Simulation summary

When Pt on Si's site next to Zn on Si's site in diamond cubic Si in Fd-3m (charge -1, spin 1/2, about Cs symmetry, nucleus: Si with 3 Si at 2.33 to 2.35 Å and 1 Zn at 2.35 Å, 3.9 Å from the atom with the most spin) is calculated with DD-PBE0 on HSE06 geometries (remark: sensitive to the k-mesh), the net spin on the atom (in its Voronoi cell) is 0.057 electrons.

When Si-O scission by HF(aq) + H₃O⁺(aq) in SiF₃-OGa(OH)₂(H₂O) (Ga silicate cluster) (with 3 extra water molecules treated explicitly, 1 mol L⁻¹ preassembled etchant, via an associative pathway) is calculated with LC-ωPBE-D3(BJ)/SMD//B3LYP-D4 (remark: this method missed its lab check; includes the metal's uptake of water; the metal may hold too few waters; forms with a further bridge, which can be much lower, were left out), the Gibbs energy of the reactant complex relative to the separated reactants (25 °C) is -42.3 kJ/mol, the Gibbs energy of the first transition state relative to the separated reactants (Si-F forms, 25 °C) is -21.4 kJ/mol, the Gibbs energy of the first intermediate relative to the separated reactants (adduct, 25 °C) is -43.1 kJ/mol, the Gibbs energy of the second transition state relative to the separated reactants (2 H transfers, 25 °C) is -19.9 kJ/mol, the Gibbs energy of the second intermediate relative to the separated reactants (adduct, 25 °C) is -30.3 kJ/mol and the Gibbs energy of the third transition state relative to the separated reactants (Si-O forms and H transfer, 25 °C) is -16.4 kJ/mol.

When the reaction Hf(NMe2)* + F* + Ga(NMe2)3(g) → Hf(NMe2)2* + GaF(NMe2)2(g) at the added Hf atom (originally bonded to 6 F) on HfF₄(100) carrying one additional HfF₄ formula unit (1.52 nm² surface cell) is calculated with rev-vdW-DF2//r²SCAN+rVV10 (remark: not checked against measurements), the reaction energy of the ligand's uptake is 0.39 eV.

When stepped Ir(211) with one top-plane Ir atom replaced by Nb is calculated with r²SCAN+rVV10 on rescaled rev-vdW-DF2 geometries (remark: the same calculation in rev-vdW-DF2 missed its lab check on pure metals), the substitution energy (Nb taken from solid Nb, Ir returned to solid Ir) is -1.93 eV and the segregation energy (from the like site 4.6 Å deep, negative if this site is favored) is 0.05 eV.